Within r2SCAN linear response, Monte Carlo, Mn$_2$Co$_5$Sn (Amm2, #38) (transition: Curie) is found to have a T$_C$ from linear-response J$_{ij}$ of 1378 K.
Within r2SCAN+rVV10, Cs$_2$CdSe$_3$ (Cc, #9) is found to have a formation enthalpy of -1.01 eV atom⁻¹.
Within r2SCAN+DMFT at 600 K with a fixed double counting, Ti4C3N (R-3m) is found to have a percentage of magnetic-ion-derived states at the poorer edge of the DMFT gap E$_g$, reported as 0 if E$_g$ is zero or set by a wide band of 0.00 %.
Sr$_2$V$_3$O$_9$ (Cc, #9) was studied in DFT-HSE06, where its formation enthalpy equals -2.82 eV atom⁻¹.
Within DFT-r2SCAN, Be$_2$Al$_3$BO$_8$ (P2$_1$/m, #11) is found to have a volume of 7.7 Å^3/atom.
LiAgBeAl$_2$S$_5$ (P2$_1$, #4) was studied in r2SCANh, where its formation enthalpy equals -1.19 eV atom⁻¹.
CrIr (P-6m2) was studied in DFT-r2SCAN, where its theoretical E$_{gap}$ equals 0.00 eV.
Within r2SCAN+rVV10, InC$_2$ (C2/m, #12) is found to have a volume of 15.1 Å^3/atom.
ordered Rb$_{0.25}$K$_{0.5}$Li$_{0.25}$Ge$_{0.75}$Si$_{0.25}$(010) (Pnma, #62) was studied in DFT-r2SCAN, where its E$_{surf}$ equals 0.34 J m-2.
Within DFT-r2SCAN, NbFe$_2$Rh$_3$ (Cmmm, #65) (remark: the magnetic order is undecided) is found to have a net magnetization of 0.90 μB per atom.
Na$_2$BaMgI$_6$ (R3, #146) was studied in DFT-HSE06, where its theoretical smallest direct gap equals 4.51 eV and its theoretical band gap in the presence of spin-orbit coupling equals 4.18 eV.
Within B3LYP, CaSmAlTiO$_6$ (Pc, #7) is found to have a formation enthalpy of -3.52 eV atom⁻¹.
Fe$_8$Si(12-32) (R-3, #148) was studied in DFT-r2SCAN, where its E$_{surf}$ equals 2.50 J m-2.
Cr$_2$SiOSe$_4$ (C2/m, #12) was studied in r2SCAN+rVV10, where its ρ equals 4.61 g/cc, its energy above the convex hull of competing phases equals 83 meV atom⁻¹, its crystal binding energy relative to isolated atoms equals 4.35 eV atom⁻¹ and its density of states at the Fermi energy equals 0.19 per eV per atom.
KSrNbVO$_6$ (Fddd, #70) (double counting: following, bands: r2scan, kelvin: 600) was studied in r2SCAN+DMFT at 600 K, paramagnetic, where its band gap of the paramagnetic state from DMFT equals 0.0 eV, its maximum persistent local magnetic moment along one axis in the paramagnetic state (DMFT) equals 0.59 Bohr magnetons and its largest unscreened (instantaneous) local moment along one axis within DMFT equals 1.56 Bohr magnetons.
Ca$_2$SnS$_4$(010) (Pmn2$_1$, #31) was studied in r2SCAN+rVV10, where its E$_{surf}$ equals 0.33 J m-2.
Within r2SCAN+U, LiMnCrO4 (P3121) is found to have a net magnetization of 0.00 μB per atom.
Y$_2$AgIn$_2$ (Pmc2$_1$, #26) was studied in DFT-r2SCAN, where its maximum local magnetic moment equals 0.25 Bohr magnetons, its μ$_{0M}$ equals 0.00 T, its absolute DOS spin polarization at E$_F$ equals 0.00 % and its energy gain of the FM state over the most stable alternative spin configuration equals -8 meV per magnetic atom.
Li2Mg9Ni4HfO16 (I4/mmm) was studied in DFT-r2SCAN, where its maximum local magnetic moment equals 1.56 Bohr magnetons, its μ$_{0M}$ equals 0.00 T and its energy gain of the FM state over the most stable alternative spin configuration equals -202 meV per magnetic atom.
Within DFT-r2SCAN, K3Rh2 (P-1) is found to have a ρ of 2.17 g/cc, an energy above the convex hull of competing phases of 91 meV atom⁻¹, a crystal binding energy relative to isolated atoms of 2.60 eV atom⁻¹ and a density of states at the Fermi energy of 0.99 per eV per atom.
WNiCu2 (Pmc21) was studied in DFT-r2SCAN, where its volume equals 12.4 Å^3/atom.
Within DFT-r2SCAN, Ta$_3$N$_2$ (P6$_3$/mcm, #193) is found to have a formation enthalpy of -1.06 eV atom⁻¹.
Within HSE06+D3, Tl$_6$SeS$_2$ (P31m, #157) is found to have a theoretical E$_{gap}$ of 1.33 eV.
Cd$_8$O$_7$Te(211) (Fm-3m, #225) was studied in DFT-r2SCAN (remark: perhaps lowered by a distortion), where its E$_{surf}$ equals 0.33 J m-2.